Computed values

[HSE06] HfO2 in No. 29, fluorine–nitrogen complex (F_O–N_O), charge -1, spin 1/2, on the O site with 3 Hf at a mean 2.10 Å and the O site with 4 Hf at a mean 2.18 Å, about C1 symmetry, nucleus: F with 3 Hf at 2.15 to 2.31 Å, part of the defect, 2.15 Å from the atom with the most spin (remark: this charge is never the stable one; the electron may be partly the host's own): ∫(ρ↑ − ρ↓) dV over the atom's Voronoi cell = 0.009 electrons
[r²SCAN ΔSCF on HSE06 geometries] amorphous InGaZn4O7 with an amorphous Al2O3 overlayer, Al atom (bonded to 4 O at 1.74 to 1.89 Å; 2.6 Å from the defect's centre; 2.2 Å into the amorphous Al2O3 from the interface) at interstitial O (charge 0; 1.4 Å into the amorphous Al2O3 from the interface) in a stack (remark: atoms' shifts narrowly missed their lab check; one small model of the interface; includes a wider rearrangement of the stack; atoms move off their sites; the frozen core made Al's shifts 12% off in test molecules): defect-induced shift in the Al 2p binding energy of the same atom = -0.01 eV